r²SCAN with HSE06 band edges run on β-MgMoO4 [C2/m], Nb on Mo's site, site 4i at 0.27 0 0.91, in the growth that favours it most finished: formation energy with Fermi level in mid gap = 1.52 eV
r²SCAN with HSE06 band edges run on monoclinic SbO2F [Cc, No. 9], F(O), 4a site at x = 0.07, y = 0.08, z = 0.75, in equilibrium with the competing phases the host would decompose into (remark: further charges may be stable) finished: formation energy with Fermi level in mid gap = -0.51 eV
r²SCAN with HSE06 band edges run on monoclinic Cr2GaRbO8 [C2/m, No. 12], Cr(Ga), chemical potential limit: equilibrium with host decomposition phases (remark: further charges may be stable) finished: formation energy with Fermi level in mid gap = 0.03 eV
r²SCAN with HSE06 band edges run on YWN3 [P21/m], Nb on W's site, in equilibrium with the phases into which the crystal would decompose finished: formation energy with Fermi level in mid gap = 1.24 eV
r²SCAN with HSE06 band edges run on CuPt-ordered Ga0.5Al0.5As [R3m, No. 160], Al(i), Δμ at the growth limit of lowest defect ΔHf finished: formation energy with Fermi level in mid gap = 2.53 eV
r²SCAN with HSE06 band edges run on zircon-type yttrium arsenate, Gd(Y), Δμ at the growth limit of lowest defect ΔHf (remark: further charges may be stable) finished: formation energy with Fermi level in mid gap = 0.06 eV
r²SCAN with HSE06 band edges run on trigonal barium zincate (BaZnO2) [P3_121, No. 152], Ba(i), Δμ at the growth limit of lowest defect ΔHf (remark: further charges may be stable) finished: formation energy with Fermi level in mid gap = 1.98 eV
r²SCAN with HSE06 band edges run on monoclinic Sc2SrF8 [C2/m, No. 12], Mg(Sc), Δμ at the growth limit of lowest defect ΔHf (remark: further charges may be stable) finished: formation energy with Fermi level in mid gap = -0.60 eV
r²SCAN with HSE06 band edges run on orthorhombic SrBa2O3 [Immm, No. 71], K(Ba), Δμ at the growth limit of lowest defect ΔHf finished: formation energy with Fermi level in mid gap = -0.65 eV
r²SCAN+rVV10 with HSE06 band edges run on rhombohedral ScSb3Te6 [R-3m, No. 166], Mn(Sc), Δμ at the growth limit of lowest defect ΔHf (remark: further charges may be stable) finished: formation energy with Fermi level in mid gap = -0.10 eV
r²SCAN with HSE06 band edges run on orthorhombic InMg2SbN4 [Pmn2_1, No. 31], Fe(Mg), chemical potential limit: equilibrium with host decomposition phases (remark: further charges may be stable) finished: formation energy with Fermi level in mid gap = 0.21 eV
r²SCAN with HSE06 band edges run on monoclinic gallium vanadate (GaVO4) [C2/m, No. 12], Mo(V), Δμ at the growth limit of lowest defect ΔHf (remark: further charges may be stable) finished: formation energy with Fermi level in mid gap = -0.68 eV
r²SCAN with HSE06 band edges run on monoclinic TaLaBa2O6 [C2/m, No. 12], La(Ta), Δμ at the growth limit of lowest defect ΔHf (remark: further charges may be stable) finished: formation energy with Fermi level in mid gap = 0.49 eV
r²SCAN with HSE06 band edges run on rhombohedral WIn6O12 [R-3, No. 148], In(i), Δμ at the growth limit of lowest defect ΔHf finished: formation energy with Fermi level in mid gap = -0.03 eV
r²SCAN with HSE06 band edges run on Bi3(TeO6)(BO3) [P63], Co on Te's site, in the growth that favours it most (remark: further charges may be stable) finished: formation energy with Fermi level in mid gap = 1.29 eV
r²SCAN with HSE06 band edges run on monoclinic Ga2BaGe2O8 [P2_1/c, No. 14], Sb(Ge), Wyckoff site 4e at 0.44, 0.7, 0.07, growth conditions giving the lowest defect formation energy finished: formation energy with Fermi level in mid gap = 0.83 eV
r²SCAN with HSE06 band edges run on monoclinic Ga2Na8O7 [P2_1/c, No. 14], Co(Ga), Wyckoff site 4e at 0.19, 0.72, 0.15, growth conditions giving the lowest defect formation energy finished: formation energy with Fermi level in mid gap = 0.09 eV
r²SCAN with HSE06 band edges run on orthorhombic TiCa2O4 [Pnma, No. 62], Ti(i), Δμ at the growth limit of lowest defect ΔHf (remark: further charges may be stable) finished: formation energy with Fermi level in mid gap = 0.17 eV
r²SCAN with HSE06 band edges run on rhombohedral BiYO3 [R3c, No. 161], Bi(Y), Δμ at the growth limit of lowest defect ΔHf (remark: further charges may be stable) finished: formation energy with Fermi level in mid gap = 0.35 eV
r²SCAN with HSE06 band edges run on rhombohedral Ti3Y4GeO14 [R-3m, No. 166], vanadium-on-titanium substitution, Δμ at the growth limit of lowest defect ΔHf finished: formation energy with Fermi level in mid gap = 0.25 eV
r²SCAN with HSE06 band edges run on tetragonal zircon bismuth vanadate [I4_1/amd, No. 141], Pb(Bi), Δμ at the growth limit of lowest defect ΔHf finished: formation energy with Fermi level in mid gap = 0.46 eV
r²SCAN with HSE06 band edges run on monoclinic Ti2PbO6 [C2/m, No. 12], O(i), chemical potential limit: equilibrium with host decomposition phases finished: formation energy with Fermi level in mid gap = 0.71 eV
r²SCAN+rVV10 with HSE06 band edges run on orthorhombic ordered Hg0.5Cd0.5Te [Pmn2_1, No. 31], Mn(Cd), Δμ at the growth limit of lowest defect ΔHf finished: formation energy with Fermi level in mid gap = 0.06 eV
r²SCAN with HSE06 band edges run on monoclinic TaMg2N3 [C2/m, No. 12], O(N), Wyckoff site 8j, x = 0.25, y = 0.17, z = 0.27, optimal growth conditions for forming the defect (remark: further charges may be stable) finished: formation energy with Fermi level in mid gap = -0.38 eV
r²SCAN+rVV10 with HSE06 band edges run on α-As2Te3 [C2/m], Te on As's site, site 4i at 0.12 0 0.44, in the growth that favours it most (remark: further charges may be stable) finished: formation energy with Fermi level in mid gap = 0.44 eV
r²SCAN with HSE06 band edges run on rhombohedral dysprosium oxyfluoride (DyOF) [R-3m, No. 166], F(i), Δμ at the growth limit of lowest defect ΔHf finished: formation energy with Fermi level in mid gap = 0.27 eV
r²SCAN with HSE06 band edges run on monoclinic NbCuO3 [C2/m, No. 12], Nb(Cu), 4g (0, 0.15, 0), in the defect's most favourable growth limit (remark: further charges may be stable) finished: formation energy with Fermi level in mid gap = 4.08 eV
r²SCAN with HSE06 band edges run on monoclinic V2SnSrO8 [C2/c, No. 15], Mo(V), Δμ at the growth limit of lowest defect ΔHf finished: formation energy with Fermi level in mid gap = 0.24 eV
r²SCAN with HSE06 band edges run on YSc5N6 [C2/m], Sc on Y's site, in the growth that favours it most (remark: Its formation energy is below zero at every Fermi level, so either the crystal takes up this defect in bulk, or a competing phase that would limit it isn't listed) finished: formation energy with Fermi level in mid gap = -0.34 eV
r²SCAN with HSE06 band edges run on orthorhombic Ti2CaO5 [Pbam, No. 55], Al(Ti), Wyckoff site 4e at 0, 0, 0.24, growth conditions giving the lowest defect formation energy (remark: further charges may be stable) finished: formation energy with Fermi level in mid gap = 0.61 eV
r²SCAN with HSE06 band edges run on tetragonal KNa2O2H [I4mm, No. 107], Cl(O), 2a site (0, 0, 0.36), most favorable growth conditions for the defect finished: formation energy with Fermi level in mid gap = 0.55 eV
r²SCAN with HSE06 band edges run on monoclinic Nb2Ca4O9 [P2_1/c, No. 14], v(Nb), Wyckoff site 4e at 0.33, 0.51, 0.16, growth conditions giving the lowest defect formation energy finished: formation energy with Fermi level in mid gap = 4.28 eV